Simulation summary

compound	space group	case	method	remark	maximum zone-center phonon frequency (no LO-TO splitting) [cm-1]
PNO	P-4	-	DFT (PBEsol)	without LO-TO splitting	1257
ordered In₀.₅GaAl₀.₅O₃	R3̄	-0.75% biaxial strain in the (0001) plane	r2SCAN meta-GGA	without LO-TO splitting	713